Compound  Symmetry  System  Functional  Result
titanium monocarbide (TiC)  Fm$\bar{3}$m, no. 225  point defect Be$_{\mathrm{i}}$  DFT (r2SCAN)  net Bader charge of beryllium 1.57 e; atomic magnetic moment of beryllium 0 Bohr magnetons; defect relaxation volume 8.1 Å3; shortest beryllium-carbon distance 1.81 angstrom; shortest beryllium-titanium distance 2.09 angstrom
h-boron nitride  -  Be$_{\mathrm{B}}$-H$_{\mathrm{i}}$ complex, at the measured lattice, charge 0, atom: Be with 3 N at 1.53 to 1.65 Å, part of the defect  DFT (r2SCAN)  ground-state q$_{Bader}$(Be) 1.66 e
iridium monosilicide (IrSi)  Pnma, no. 62  vacancy-mediated migration of beryllium, substitutional on the Si site, paired with a Si vacancy, b < a < c setting  DFT (r2SCAN)  Bader charge on Be at the saddle point 1.58 e; local magnetic moment on Be in the transition state 0 Bohr magnetons; V$_{rel}$ (saddle point) -5.7 Å3; nearest beryllium-silicon distance at the transition state 2.30 angstrom; nearest beryllium-iridium distance at the transition state 2.33 angstrom
zirconium disilicide (ZrSi$_2$)  Cmcm, no. 63  point defect Be$_{\mathrm{Si}}$, lowest-energy inequivalent site  DFT (r2SCAN)  net Bader charge of beryllium 0.79 e; atomic magnetic moment of beryllium 0 Bohr magnetons; defect relaxation volume -3.9 Å3; shortest beryllium-silicon distance 2.20 angstrom; shortest beryllium-zirconium distance 2.75 angstrom
niobium(IV) carbide (NbC)  Fm$\bar{3}$m, no. 225  point defect Be$_{\mathrm{i}}$  DFT (r2SCAN)  net Bader charge of beryllium 1.57 e; atomic magnetic moment of beryllium 0 Bohr magnetons; defect relaxation volume 7.8 Å3; shortest beryllium-carbon distance 1.83 angstrom; shortest beryllium-niobium distance 2.22 angstrom
PtAl2  Fm-3m  Be migration by the vacancy mechanism, on Al's site, paired with a vacancy of Al  DFT (r2SCAN)  Bader charge on Be at the saddle point 1.50 e; local magnetic moment on Be in the transition state 0 Bohr magnetons; V$_{rel}$ (saddle point) -10.4 Å3; nearest beryllium-platinum distance at the transition state 2.46 angstrom; nearest beryllium-aluminum distance at the transition state 2.83 angstrom